{"compound": "FeCo4Pt", "space_group": "#191", "method": "PET-OMat-S (machine-learned potential)", "minimum optical phonon frequency ω_min at the Γ point (imaginary modes negative) [cm⁻¹]": 111.0}
{"compound": "Hf2Zr2O", "space_group": "#123", "method": "PBEsol", "minimum optical phonon frequency ω_min at the Γ point (imaginary modes negative) [cm⁻¹]": 114.7}